Calculated properties

Q: What does PBEsol give for a neutral O vacancy defect (site 1 of 2) in Ni2CoNaO6 (C2/m) (30-atom host supercell, chemical potentials taken from the elemental phases)?
A: The energy of formation is 2.18 eV.

Q: What does LDA give for neutral antisite Cu on the Al sublattice in AlCu2Y3 (P4/mmm) (24-atom host supercell, chemical potentials taken from the elemental phases) (remark: doubtful: it includes the strain energy of another functional's geometry)?
A: The energy of formation is 0.83 eV.

Task: estimate the MS-PBEl result for neutral interstitial O in Al5InN5P (P3m1) (48-atom host supercell, chemical potentials taken from the elemental phases) (remark: doubtful: it includes the strain energy of another functional's geometry).
Answer: energy of formation -1.81 eV

Task: estimate the r²SCAN result for a neutral Sc-on-Pt antisite (site 1 of 3) in La2ScPt4Al3 (P-4m2) (30-atom cell, from the pure elements).
Answer: energy of formation 2.12 eV

Task: estimate the HSE06 result for a neutral O vacancy defect (site 1 of 3) in WMnSr2O6 (P21/c) (40-atom host supercell, chemical potentials taken from the elemental phases) (remark: not the ground state; doubtful: it includes the strain energy of another functional's geometry).
Answer: energy of formation 6.05 eV

Q: What does PBEsol give for a neutral S vacancy defect (site 4 of 5) in Cd3Pb4S5Te2 (P1) (28-atom host supercell, chemical potentials taken from the elemental phases)?
A: The energy of formation is 2.03 eV.

Q: What does SevenNet-l3i5 (machine-learned potential) give for a neutral F vacancy in InCdGaF6 (P312) (27-atom cell, from the pure elements)?
A: The energy of formation is 4.45 eV.

Task: estimate the r²SCAN result for a neutral N vacancy (site 4 of 8) in In2Ga3Al3N8 (Cm) (32-atom cell, from the pure elements).
Answer: energy of formation 5.93 eV